First-principles data

InKSb₃P [Pnma], temperature: 300 / r²SCAN / lattice thermal conductivity along c at 300 K by the Boltzmann equation in r2SCAN: 0.79 W/(m K)
SF₄ [Fdd2] / r2SCAN+rVV10 / net magnetic moment: 0.00 μB per atom
MnCoBi₂O₆ [P2₁/c] / r2SCAN+U / largest atomic moment: 2.76 μB / magnetisation: 0.59 T / lead of parallel spins over the best other order: 17 meV per magnetic atom
NbSbO₅ [Cmcm] / HSE06 / formation energy: -2.01 eV per atom
ThOs2P2 [Pnma], temperature: 300 / HSE06 / lattice thermal conductivity along c at 300 K by the Boltzmann equation in HSE06: 11.10 W/(m K)
W₂FeO₆ [Immm] / r²SCAN / shear modulus: 83 GPa / Young's modulus: 219 GPa
Ge₃N₄ [I4̄3d] / HSE06 / complexity factor of the electrons in HSE06: 1 / electron mass in HSE06, in the lightest direction: 0.25 mₑ / electron mass in HSE06, in the heaviest direction: 0.25 mₑ / least vertical distance from the electrons' band to the next, near its edge, in HSE06: 1.09 eV / assured complexity factor of the electrons in HSE06: 1 / assured density-of-states mass of the electrons in HSE06: 0.24 mₑ
Al₂LiAsS₂ [I4̄m2], temperature: 300 / Boltzmann equation in PET-MAD, on a structure that the potential relaxed and DFT didn't / mean lattice thermal conductivity at 300 K by the Boltzmann equation in a learned potential: 36.42 W/(m K) / lattice thermal conductivity in its best direction at 300 K by the Boltzmann equation in a learned potential: 47.61 W/(m K) / lattice thermal conductivity in its worst direction at 300 K by the Boltzmann equation in a learned potential: 14.06 W/(m K) / ratio of the best direction's lattice thermal conductivity to the worst's at 300 K by the Boltzmann equation in a learned potential: 3.39 / mean lattice thermal conductivity with one isotope of each element at 300 K by the Boltzmann equation in a learned potential: 36.91 W/(m K) / mean width of the phonons, as a share of their frequency, at 300 K by the Boltzmann equation in a learned potential: 0.57 %
pre-perovskite TiPbO₃ [I4/m], temperature: 300 / r²SCAN / lattice thermal conductivity along c at 300 K by the Boltzmann equation in r2SCAN: 2.77 W/(m K) [experiment: TiPbO3 (P4mm): thermal conductivity = 2 W/(m K) (single crystal)]
MnB [I4₁/amd] / r²SCAN / density: 6.50 g/cm³ / energy above competing phases: 12 meV/atom / cohesive energy: 5.17 eV/atom / states at Fermi level: 0.29 per eV per atom [experiment: MnB (Pnma): density = 6.12 g/cm³ (288 K)]
TiHfCu₃NaO₆ [P6₃22] / r²SCAN / net magnetic moment: 0.00 μB per atom
anticotunnite Li₂O / harmonic phonons in HSE06 (as a correction to r2SCAN's) / mean phonon frequency by HSE06: 421 cm⁻¹ / zero-point energy by HSE06: 78.2 meV per atom / lowest phonon among the waves that double the cell (negative if imaginary) by HSE06: 89 cm⁻¹ / top of the phonon spectrum by HSE06: 744 cm⁻¹ / root-mean-square displacement of O along one axis at 0 K by HSE06: 0.0582 Å / mean force constant of O by HSE06: 148 N/m
Mo₂CCl₂ [P3̄m1] / HSE06+D3 / largest atomic moment: 0.93 μB / magnetisation: 0.00 T
TcP [F4̄3m] / HSE06+D3 (remark: without LO-TO splitting) / highest zone-center phonon frequency: 433 cm⁻¹
Ni₇Fe₃Gd₂ [P2/m] / r²SCAN / shear modulus: 67 GPa / Young's modulus: 174 GPa
BaMgI4 [Pnma] / HSE06 / calculated band gap: 4.36 eV
AcHO [F4̄3m] / r²SCAN / shear modulus: 50 GPa / Young's modulus: 127 GPa
NiF₃ [C2/c] / r2SCAN+U / density: 4.50 g/cm³ / energy above competing phases: 18 meV/atom / states at Fermi level: 0.03 per eV per atom
V₂NbBi₂Cs₃O₁₂ [C2/c] / r²SCAN / shear modulus: 22 GPa / Young's modulus: 54 GPa
La₂Ba₃Te₁₀ [I4/mmm] / rev-vdW-DF2 / net magnetic moment: 0.00 μB per atom
Pd₂Li₂H₅ [P4/mmm] / PBEsol / formation energy: -0.38 eV per atom
NiV2O6 [C2/m], (001) surface / r2SCAN+U / surface energy: 0.48 J/m²
Hf₃La₄O₁₂ [R3̄] / HSE06 / calculated band gap: 5.92 eV
WNiO₄ [P1̄] / HSE06, on the structure from r2SCAN+U / electronic permittivity: 4.30
VO₂ [Pbcn] / r²SCAN / shear modulus: 96 GPa / Young's modulus: 249 GPa
MgNiO3 [R-3] / r²SCAN / share of the positive part of the expansion at 300 K that modes with a negative Grüneisen parameter cancel, by r2SCAN: 0.00 % / mean linear thermal expansion at 300 K in the full quasi-harmonic approximation by r2SCAN: 7.1 10⁻⁶/K
HgAg₂GeTeSe₃ [Cm] / r2SCAN+rVV10 / transmittance of daylight through a film 10 nm thick: 49 % / plasmonic quality −ε1/ε2 at 633 nm: 0.00 / reflectance at 633 nm: 32 % / contrast of the reflectance between polarisations at 633 nm: 5 points / redness a* less yellowness b*: -3.0
Ga₂Y₃Ge₂ [Immm], spin-orbit: if heavy / r²SCAN / phonon-limited resistivity at 300 K along the best direction in r2SCAN, with any correction for spin-orbit coupling: 33.54 μΩ cm / ratio of the highest to the lowest resistivity by direction in r2SCAN, with any correction for spin-orbit coupling: 2.16 / phonon-limited resistivity at 77 K by Ziman's formula in r2SCAN, with any correction for spin-orbit coupling: 8.52 μΩ cm / rise of the phonon-limited resistivity with temperature at 300 K in r2SCAN, with any correction for spin-orbit coupling: 0.355 % per K / Drude lifetime of the electrons at 300 K: 9.0 fs / plasma energy in r2SCAN: 3.34 eV
Tl2Hg2CdS4 [Pbcn], temperature: 300 / Boltzmann equation in PET-MAD, on a structure that the potential relaxed and DFT didn't / mean width of the phonons, as a share of their frequency, at 300 K by the Boltzmann equation in a learned potential: 12.25 %
Ag₂LiSb [Fm3̄m] / r²SCAN / formation energy: -0.20 eV per atom
CrSm₆O₁₂ [R3̄], (213̄1) surface plane, no spin / r²SCAN (remark: 4f levels left out) / ionization potential: 5.81 eV
WFeO₃N [P1̄] / r2SCAN+U / calculated least direct gap: 1.93 eV